Computed values

According to r2SCAN, NaP5 in Pnma has a C44 of 13.0 GPa, a C55 of 21.2 GPa and a C66 of 24.5 GPa. At the r2SCAN level, Mg3TcH7 in P6_3/mmc, hexagonal shows a V/N of 9.5 Å³ per atom. At the r2SCAN level, ordered YSe0.5S0.5 in R-3m, rhombohedral shows a PDOS(EF) of yttrium 4d orbitals per eV per atom of Y of 0.56, a PDOS(EF) of selenium 4p orbitals per eV per atom of Se of 0.065 and a PDOS(EF) of sulfur 3p orbitals per eV per atom of S of 0.042. At the HSE06 level, CsRbFeBr4 in P-1 shows a calculated minimum direct energy gap of 3.57 eV.